{"formula": "monoclinic Ba(C2H2O4)(C2O4)·2H2O", "sg": "C2/c", "case": "negative charge carriers (e⁻)", "xc": "HSE06 + spin-orbit coupling", "remark": "The electrons are so heavy that they may hop rather than move in bands, which the calculation assumes", "thermopower at 600 K for a doping level of 1e+18 cm⁻³ [μV K⁻¹]": -790, "thermopower at 600 K for a doping level of 1e+19 cm⁻³ [μV K⁻¹]": -591, "thermopower at 600 K for a doping level of 1e+20 cm⁻³ [μV K⁻¹]": -392, "thermopower at 600 K for a doping level of 1e+21 cm⁻³ [μV K⁻¹]": -186}